Calculated properties

Task: estimate the PBEsol ΔSCF on HSE06 geometries result for a Si atom (bonded to 1 O at 1.67 Å and 3 Si at 2.34 to 2.43 Å; 3.1 Å into the Si from the interface) in a stack of SiO2/Si(110) (model 2) (remark: atoms' shifts narrowly missed their lab check; one small model of the interface; the frozen core made Si's shifts 12% too large in test molecules).
Answer: Si 2p binding energy shift relative to the average inside the Si layer 0.90 eV, Si 2p XPS shift (initial-state part, referenced to the average peak position inside the Si) 0.65 eV and Si 2p binding-energy shift due to final-state effects (reference: average line inside the silicon) 0.25 eV